formula; symmetry; case; method; remark; result; experiment
SbNS2Cl6; Immm; at 2 GPa; rVV10; without LO-TO splitting; highest zone-center phonon frequency 1470 cm⁻¹; -
Ca₃SbBr₃; Pm3̄m; -; DFT-PBEsol; -; static dielectric constant 12.1; -
ordered LaGa₀.₅Al₀.₅; R3m; -; rVV10; -; "density of states within about 0.2 eV of the Fermi level 0.705 states/eV per atom; mean Fermi velocity 3.524 10⁵ m/s"; -
Cu₃Ta; P6₃/mmc; -; PET-OMat-S (machine-learned potential); -; lowest optical phonon at the zone centre (negative if imaginary) 32.77 cm⁻¹; -
NbSi; Cmcm; -; N12-SX; -; "density of states within about 0.2 eV of the Fermi level 0.401 states/eV per atom; mean Fermi velocity 6.813 10⁵ m/s"; -
IrNb; Cmmm; -; DFT-HSE06; -; "density of states within about 0.2 eV of the Fermi level 0.564 states/eV per atom; mean Fermi velocity 4.797 10⁵ m/s"; -
In₂CdSiP₄; I4̄2m; -; DFT (LDA); -; formation energy -0.20 eV per atom; -
Ga₃Ba₂Si; P6/mmm; -3% biaxial strain in the (11-20) plane; DFT-r2SCAN; -; "density of states within about 0.4 eV of the Fermi level 0.438 states/eV per atom; energy relative to the unstrained cell 18.02 meV/atom; mean in-plane stress, positive in tension -3.614 GPa"; -
ordered AgMg₀.₅Zn₀.₅As; P4̄m2; -; PET-OMat-S (machine-learned potential); -; formation energy -0.13 eV per atom; -
L12 Pd₃V; -; -; PET-OMat-S (machine-learned potential); not the ground state; lowest optical phonon at the zone centre (negative if imaginary) 133.3 cm⁻¹; -
MoAu; Cmme; -; vdW-DF3-opt1; -; volume 16.4 Å³ per atom; -
MoNbZr₂C₃; R3m; -; LDA (VWN); -; computed band gap 0.00 eV; -
Ca2ZnSSe2; Cmc21; -; HSE12; -; computed smallest direct gap 3.609 eV; -
HgZn5S4Te2; R3; +3% shear strain between [11-20] and [0001]; DFT (LDA); -; computed band gap 0.43 eV; -
Ta2NiAl3; P63/mmc; at 5 GPa; DFT-r2SCAN; -; density of states within about 0.4 eV of the Fermi level 0.399 states/eV per atom; -
Ru₂VNb; P4/mmm; -; MACE-MPA-0 (machine-learned potential); -; "elastic constant C44 52.73 GPa; Poisson's ratio (Hill average) 0.364; longitudinal speed of sound in a polycrystal 5.689 km/s; transverse speed of sound in a polycrystal 2.632 km/s; elastic Debye temperature 358.1 K"; -
Mg₂Ba₂P₂O; I4/mmm; -; MACE-MPA-0 (machine-learned potential); -; formation energy -1.40 eV per atom; -
Mg₂SrP₂O₈; P3̄; -; DFT-PBEsol; -; "elastic constant C33 117.2 GPa; elastic constant C44 25.50 GPa; Poisson's ratio (Hill average) 0.345; longitudinal speed of sound in a polycrystal 6.347 km/s; transverse speed of sound in a polycrystal 3.086 km/s; elastic Debye temperature 425.2 K"; -
Sc2AlN3; P-3m1; +0.8% biaxial strain in the (0001) plane; DFT-PBEsol; -; "lowest optical phonon at the zone centre (negative if imaginary) 184.2 cm⁻¹; mean lattice thermal conductivity at 300 K 21.06 W/(m K); lattice thermal conductivity across the c axis at 300 K 21.30 W/(m K); lattice thermal conductivity along the c axis at 300 K 20.59 W/(m K); mean lattice thermal conductivity at 300 K with a single isotope of each element 21.07 W/(m K)"; -
AlSc₅N₆; Cmmm; -; DFT-HSE06; without LO-TO splitting; highest zone-center phonon frequency 661 cm⁻¹; -
CrP (chromium monophosphide); I4₁md; on the lattice of VP; PBEsol+SOC; -; net magnetic moment 0.23 μB per atom; -
RuNb₃; Immm; -; MS-PBEl; -; volume 16.7 Å³ per atom; -
RhPdTi₂La; I4mm; -; DFT (LDA); -; formation energy -0.54 eV per atom; -
MgHfB₄; P6/mmm; 1 + 1 superlattice; OFR2; -; volume 9.8 Å³ per atom; -
BAlNAs; R3m; -; BEEF-vdW; -; density of states within about 0.2 eV of the Fermi level 0.167 states/eV per atom; -
Al₂GaB₂Sb₅; Imm2; -; DFT-PBEsol; -; "lowest optical phonon at the zone centre (negative if imaginary) 43.35 cm⁻¹; mean lattice thermal conductivity at 300 K 16.25 W/(m K); mean lattice thermal conductivity at 300 K with a single isotope of each element 16.82 W/(m K)"; -
Ag7TaO6; R3; -; DFT-r2SCAN; -; "density 7.748 g/cm³; mean distance to the nearest neighbour 2.070 Å; lattice constant a 6.626 Å; lattice constant c 17.45 Å; mean distance from the Ag site to its first shell of neighbours 2.454 Å"; -
NbNO; I4₁md; -; DFT-PBEsol; doubtful: two programs disagree under PBEsol; lattice thermal conductivity along the c axis at 300 K 4.244 W/(m K); -
BePb3S4; C2/m; -; DFT-r2SCAN; -; "lowest optical phonon at the zone centre (negative if imaginary) 27.80 cm⁻¹; mean electronic relative permittivity 8.130; long-wavelength refractive index (mean over directions) 2.851"; -
ordered Cs₀.₅Rb₀.₂₅K₀.₂₅Cl; P2/m; -; DFT-r2SCAN; doubtful; hole mass (harmonic mean over directions) 2.084 m_e; -
Cs₃H₂F; Immm; +0.75% biaxial strain in the (001) plane; DD-RSH-CAM+SOC; -; computed band gap 5.47 eV; -
ZrSe3; P21/m; -; HSE06+D3(BJ); -; computed band gap 0.66 eV; optical gap = 1.25 eV (ZrSe3 type)